Computed values

MACE-MPA-0 (machine-learned potential) gives K2NaAs in F-43m an energy of formation of -0.31 eV/atom.

r²SCAN+SOC predicts that Pd2Al in C2/m has an energy of formation of -0.72 eV/atom.

PET-OMat-S (machine-learned potential) predicts that YScAl6 in P-6m2 has an energy of formation of -0.40 eV/atom.

HSE06 hybrid DFT gives Pt3S2SeOTe2 in Cm (remark: doubtful: it includes the strain energy of another functional's geometry) an energy of formation of -0.34 eV/atom.